| compound | symmetry | case | method | remark | result |
|---|---|---|---|---|---|
| Cu2GaBS4 | I-4 | (101) surface | r2SCAN+rVV10 | - | surface energy σ 0.68 J m-2 |
| Sc6Fe2Tl | Immm, orthorhombic | - | r2SCAN, with a core hole | - | average Sc 2p3/2 binding energy (core-hole method) 398.28 eV; range of Sc 2p3/2 core-level binding energies across sites 0.25 eV |
| LaTeCl | P4/nmm, tetragonal | - | r²SCAN | - | formation energy per atom -2.31 eV per atom |
| (10-1) La3Nb8O24 surface | C2/m, monoclinic | - | r²SCAN | - | vacuum work function 3.19 eV |
| In3GaN4 | Cm | - | AMSET without the carriers' screening of phonons (r2SCAN's bands fitted to HSE06's, with spin-orbit coupling) | - | hole mobility at 900 K (AMSET) 6 cm² V⁻¹ s⁻¹; peak thermoelectric power factor (PF) for holes calculated with AMSET at 900 K 23.2 μW/(cm K²); AMSET-predicted Seebeck coefficient α at nh = 10¹⁹ cm⁻³ and T = 900 K 542 uV/K; ZT_max (p-type, T = 900 K, κph assumed) 1.05; second-best-axis μp at 900 K computed with AMSET 6 cm² V⁻¹ s⁻¹; inverse hole lifetime due to polar phonons in the impurity-free crystal at 900 K 177.2 per ps |
| Sn2Te3 | R-3m | (0001) surface | r²SCAN | - | vacuum work function 4.93 eV |
| Nd3AsSe2 | Immm, orthorhombic | temperature: 1200 | PET-OMat, by classical dynamics at 300 K | - | linear thermal expansivity at 300 K by molecular dynamics using a universal machine-learned force field 13.1 ×10⁻⁶ K⁻¹ |
| alpha-germanium(II) sulfide | - | - | r2SCAN+D4 with the gap of HSE06 | the shortest wavelength that was tried | min. wavelength for anomalous dispersion (negative β2) in a waveguide 805 nm |